Calculated properties

[r²SCAN] Zr₂TlO₂ [I4/mmm, tetragonal]: density ρ = 8.63 g/cc, formation energy with respect to competing phases = 91 meV per atom, cohesive energy of the solid = 6.06 eV atom⁻¹, total DOS at the Fermi energy = 0.41 per eV per atom